compound	symmetry	case	functional	remark	result
CuAlSeS	Cc	-	r2SCAN	-	hole polaron mass 0.94 m_e
Ca2MnGa3	P63/mmc	-	r²SCAN+SOC	-	orbital moments (spins along c, Mn) 0.009 μB; orbital moments (spins along a, Mn) 0.012 μB
LiYSiO4	P21/c	conduction electrons	HSE06+SOC	-	Seebeck coefficient at 600 K (doping 1e+21 per cm³) -28 μV/K
GdTi2O5	Pbam	-	r2SCAN	-	Curie Weiss temperature -8.6 K
CsAuTe	Pmma	-	r²SCAN+rVV10	-	field gradient Vzz (Au) -44.7 ×10²¹ V/m²; field gradient's asymmetry (Au) 0.31
PdCu2Au	I4/mmm	197Au Mössbauer spectroscopy	r2SCAN	-	quadrupole splitting (Au) 1.01 mm/s; field gradient Vzz (Au) 9.55 ×10²¹ V/m²; field gradient's asymmetry (Au) 0.00
R-3m Bi2Te2Se(0001) on P-3m1 TiS2(0001)	-	-	r²SCAN+rVV10 with HSE06 band edges	this method missed its lab check	valence offset (film less substrate) 0.20 eV; conduction offset (film less substrate) -0.17 eV
K3VO3S	P21/m	S self-interstitial (S_i), at the defect's most favorable μ limit	r²SCAN with HSE06 band edges	-	formation energy with Fermi level in mid gap 1.31 eV
RbInP2O7	P21/c	absolute temperature 300 K	r2SCAN	-	four phonon percent of heat carrying phonons scattering 17; tunnelling percent of conductivity 42
Y2Ir3PtSi4	P-4m2	-	r2SCAN	-	field gradient Vzz (Pt) 1.93 ×10²¹ V/m²; field gradient's asymmetry (Pt) 0.00
Ca3Ga2Bi4	C2/c	-	r²SCAN+rVV10	-	states at Fermi level with spin-orbit coupling 0.09 per eV per atom
ordered SiSe0.5S1.5	Cm	-	r²SCAN+rVV10 and r²SCAN	-	hole Frohlich coupling 0.894; hole polaron binding 57 meV; hole polaron mass 2.2 m_e
TiRhBi	F-43m	electrons	HSE06+SOC	-	highest power factor over relaxation time (300 K) 21 ×10¹⁰ W/(m K² s); highest power factor over relaxation time (600 K) 45 ×10¹⁰ W/(m K² s); highest power factor over relaxation time (900 K) 60 ×10¹⁰ W/(m K² s)
ScIrZn2	I4/mmm	-	r2SCAN	-	quadrupole coupling size (Ir) 31.3 MHz; highest NQR line (Ir) 15.6 MHz
Ti4GeSe8	R-3m	-	HSE06	-	calculated band gap 0.23 eV
Sc3TiCo2	Cmcm	-	r2SCAN	-	Curie Weiss temperature 72 K
Cu2Au2Si	Fmm2	-	r2SCAN	-	quadrupole coupling size (Au) 167 MHz; highest NQR line (Au) 85.4 MHz; field gradient's asymmetry (Si) 0.18
Ti2Co2Pt	Cmcm	-	r²SCAN+SOC	-	magnetic anisotropy constant 0.091 MJ/m³; magnetic anisotropy energy 0.019 meV per magnetic atom
LaCoRhP2	I-4m2	-	r²SCAN+SOC	-	orbital moments (spins along c, Co) 0.042 μB; orbital moments (spins along [1 −1 0], Co) 0.045 μB
ZnIn2SeS3	P1	-	r²SCAN+rVV10	-	rms displacement along one axis at 298 K (Zn) 0.118 Å; rms displacement along one axis at 298 K (In) 0.113 Å; rms displacement along one axis at 298 K (Se) 0.109 Å; rms displacement along one axis at 298 K (S) 0.110 Å
19H-SiC	-	conduction electrons	HSE06+SOC	-	Seebeck coefficient at 300 K (doping 1e+18 per cm³) -462 μV/K; Seebeck coefficient at 300 K (doping 1e+19 per cm³) -266 μV/K; Seebeck coefficient at 300 K (doping 1e+20 per cm³) -104 μV/K; Seebeck coefficient at 300 K (doping 1e+21 per cm³) -23 μV/K
beta-MgMoO4	-	O self-interstitial (O_i)	r²SCAN with HSE06 band edges	further charges may be stable	transition level above valence band (+2/+1) 0.32 eV
Ti2Ni5Pt	Pbam	-	r2SCAN	-	field gradient Vzz (Pt) -13.9 ×10²¹ V/m²; field gradient's asymmetry (Pt) 0.54
Dy2AuAl6Si4	R-3m	-	r2SCAN	-	field gradient Vzz (Au) 8.02 ×10²¹ V/m²; field gradient's asymmetry (Au) 0.00; quadrupole coupling size (Au) 106 MHz; highest NQR line (Au) 53.0 MHz
La3BiO3	C2/m	-	r2SCAN	-	electron polaron mass 1.5 m_e
MgAu (110) [Pm-3m] on a B (10-11) [R-3m] substrate	-	-	r²SCAN+rVV10	-	interface dipole -1.12 eV
Mg4ZrN4	P-1	Zr self-interstitial (Zr_i)	r²SCAN with HSE06 band edges	further charges may be stable	transition level above valence band (+1/0) 2.38 eV; transition level below conduction band (+1/0) 0.03 eV
LaTaO4	Cmc21	W on Ta's site, in the growth that favours it most	r²SCAN with HSE06 band edges	further charges may be stable; The perfect crystal gains by a distortion that a defect or a carrier set off in another calculation, so it is probably unstable at 0 K, and these numbers are for the undistorted form	formation energy with Fermi level in mid gap -0.90 eV
In8Ga3	C2/m	-	r2SCAN	-	energy above hull 66 meV/atom
Ba7TeSe5	Cmcm	-	r²SCAN+rVV10	-	magnetic moment 0.00 μB/atom
rutile TiO2	P42/mnm	C on Ti's site, in the growth that favours it most	r²SCAN with HSE06 band edges	-	formation energy with Fermi level at valence band top (charge +4) -1.49 eV; formation energy with Fermi level at valence band top (charge +3) -0.23 eV; formation energy with Fermi level at valence band top (charge 0) 1.31 eV
Sr6MgAu	Amm2	197Au Mössbauer spectrum	r2SCAN	-	quadrupole splitting (Au) 1.25 mm/s; field gradient Vzz (Au) 11.8 ×10²¹ V/m²; field gradient's asymmetry (Au) 0.00